HSE06 on r²SCAN geometries gives an In atom (bonded to 6 O; 3.89 Å from the defect) at an O vacancy (charge +2; the missing O was bonded to 4 In; nearest metals In at 2.5 Å, In at 2.6 Å, In at 2.6 Å, In at 2.8 Å and In at 3.3 Å) in In2O3 (amorphous) (remark: such values missed their lab check, which had only other elements; a learned potential made the glass; the sign means little, as η is near 1) a ¹¹⁵In quadrupolar coupling constant C_Q of 60 MHz.
rev-vdW-DF2//r²SCAN+rVV10 predicts that the etch reaction ZnCl2(s) + NMe3(g) → ZnCl2(NMe3)(g) of periodic bulk crystal of ZnCl2 (Pna21) (remark: only r2SCAN+rVV10 has a lab check's verdict) has an overall reaction energy per atom removed of 0.33 eV.
HSE06 hybrid DFT gives a Mg substitutional on Al (Mg_Al) in rhombohedral LAO (ground-state configuration in each charge state) (remark: rough, as the host's stress is far from linear; the supercell may bias an open shell's anisotropy; not checked against measurements) a formation energy change ΔE_form of the defect in charge state 0 for a -1.5% hydrostatic change in cell volume of 146 meV, a formation energy change ΔE_form of the defect in charge state 0 for a +1.5% hydrostatic change in cell volume of -147 meV, a change in defect formation energy at +2% biaxial strain in the (001) plane for charge state 0 of -423 meV, a formation energy at -1% strain under [100] uniaxial stress relative to the unstrained crystal, charge state 0, energetically most favourable orientation of 50 meV and a formation energy at +1% strain under [100] uniaxial stress relative to the unstrained crystal, charge state 0, energetically most favourable orientation of -43 meV.
rev-vdW-DF2 gives solid Mo(C4H6F3O)4O (C4H6F3O has SMILES CC(C)([O-])C(F)(F)F) (molecular crystal, space group P-1, hypothetical packing copied from the W analogue) (remark: this method missed its lab check on differences between like compounds) a change in zero-point vibrational energy (ZPVE) upon sublimation of -2.6 kJ/mol.
HSE06 on r²SCAN+rVV10 geometries predicts that polar orthorhombic (Pca21) ZrO2 with Sb on 6.25% of the cation sites and compensating vacancies on 1.56% of the O sites (stress-free, one quasi-random Zr30Sb2O63 cell, uniform polarization reversal with the polar and spacer layers swapping roles) (remark: not checked against measurements) has a transition-state energy for polarization switching, relative to the initial polar state of 48.3 meV per formula unit.
CCSD(T)//ωB97X-D3(BJ) gives the gas-phase dissociation Si(vinyl)Cl3 → SiCl3 + C2H3 (remark: not checked against measurements) a bond dissociation energy at 0 K of 4.33 eV.
r2SCAN meta-GGA predicts that the Si-H pair (Si_N–H_i) in beta-silicon nitride (ground-state configuration in each charge state) (remark: the pair may not be bound; not checked against measurements) has a P_min (q = -2, E_F at VBM), lowest principal value of the elastic dipole tensor P_ij (P > 0 for expansion) of 0.5 eV, an intermediate principal value of the elastic dipole tensor (positive = expansive) for charge state -2, Fermi level at the VBM of 29.3 eV and a largest principal value of the elastic dipole tensor in charge state -2 with the Fermi level at the VBM (positive for lattice expansion) of 31.5 eV.
r²SCAN + spin-orbit coupling predicts that PtPb (P63/mmc) (r2SCAN structure) has an a-axis ρ₀λ figure of merit in the constant-mean-free-path approximation of 8.94 ×10⁻¹⁶ Ω m², a product of bulk resistivity and electron mean free path for current along c, with constant mean free path of 17.8 ×10⁻¹⁶ Ω m² and a ρλ (constant λ, from direction-averaged σ) of 10.7 ×10⁻¹⁶ Ω m².